Simulation summary

CrRu5Al4 in P4/mmm, (110) surface, 8.4 Å film by GAM (remark: doubtful) -> density of electronic states g(E) within roughly 0.2 eV on either side of the Fermi level 0.987 states/eV per atom, spin polarization ratio near the Fermi energy 21.86 %, maximum atom-resolved spin moment 2.852 Bohr magnetons
Cd4ZnS5, slab model of the (010) surface, approximately 10 Å thick, {110} in cubic notation, with tellurium replacing the outermost sulfur by HSEsol -> theoretical Eg (direct) 1.579 eV
Ir2PdGa3 in P4/mmm, (110) surface, 10.3 Å film by r2SCAN+D3(BJ)+SOC -> theoretical Eg 0.00 eV
(010) Rb2AgCl7 surface in #12, 13.7-Å-thick slab by r2SCAN+D3(BJ)-ATM -> electron affinity χ 6.34 eV
(001) Pt2Cu13 surface in #2, 10.9-Å-thick slab by hybrid DFT (HSE06) -> E_vac − EF 4.56 eV
HgZnTe2 in #21, V_Te^× defect (site 2 of 2), simulation box of 24 atoms by PBE0-1/3 -> theoretical widest band gap in the vicinity of the Fermi level 2.281 eV, theoretical HOMO-LUMO energy gap ΔEHL 2.281 eV
(11-20) KHBr2 surface in #194, 12.8-Å-thick slab by DFT (r2SCAN) -> γ_surf 0.12 J/m²
SrPb2O2BrCl in #2 by rev-vdW-DF2 (remark: doubtful) -> hole effective mass (harmonic mean over directions) 3.167 m_0
BaPtPdAl2 in #67 by hybrid DFT (HSE06) (remark: doubtful: it includes the strain energy of another functional's geometry) -> formation enthalpy -0.91 eV atom⁻¹
ZrSn3S7Te in #156 by r2SCAN+rVV10 -> density of electronic states g(E) within roughly 0.4 eV on either side of the Fermi level 0.178 states/eV per atom
InGa7 in #139 by DFT (PBEsol) -> atomic volume 18.8 A^3/atom
Mg4HfSnO8 in #216, Li_i^× defect, simulation box of 28 atoms by DFT (LDA) (remark: doubtful) -> total spin moment ms of the cell 0.000 Bohr magnetons, maximum atom-resolved spin moment 0.000 Bohr magnetons